Computed values

Formula & Case & Method & Remark & QCC C_Q for Zn-67 [MHz] & EFG asymmetry parameter η \\
\hline
low-density a-InGaZnO4 model with ρ = 5.24 g·cm⁻³ & Zn atom (bonded to 4 O; 3.02 Å from the defect) at interstitial H (charge +1; as a hydroxyl; nearest metals In at 2.8 Å, Zn at 2.9 Å, In at 3.0 Å, Zn at 3.0 Å and In at 3.1 Å) & r²SCAN & such values missed their lab check; a learned potential made the glass; includes a lasting rearrangement of the glass & 30.3 & 0.26 \\